DFT results

| Crystal | Symmetry | Case | Functional | Average outward displacement of the defect's nearest neighbors [Å] | Greatest distance moved by any host atom [Å] |
|---|---|---|---|---|---|
| InGaAlP3 | P3m1 | Al_Ga^{×} (site 1 of 2), supercell size: 36 atoms | DFT-PBEsol | 0.005 | 0.007 |
| Zr2TaC3 | P-3m1 | Zr_Ta^{×}, supercell size: 24 atoms | DFT-r2SCAN | 0.050 | 0.050 |
| CdGa2O4 spinel | - | Cd_Ga^{×}, supercell size: 28 atoms | DFT-r2SCAN | 0.191 | 0.234 |
| L12 NbRu3 | Pm-3m | neutral Ru-on-Nb antisite, 32-atom cell | DFT-PBE | -0.056 | 0.056 |
| Li3Co2VO6 | C2/m | Va_Li^{×} (site 1 of 2), supercell size: 24 atoms | DFT-PBEsol | 0.063 | 0.131 |
| Ge4SiC | P3m1 | Si_C^{×}, supercell size: 24 atoms | DFT-PBE | 0.345 | 0.345 |
| KRb2Au3Sb2 | R-3m | v_Au^{×}, supercell size: 32 atoms | DFT-PBEsol | 0.327 | 0.514 |
| GeBiTe2 | R-3m | Te_Ge^{×}, supercell size: 28 atoms | DFT-PBEsol | 0.137 | 0.148 |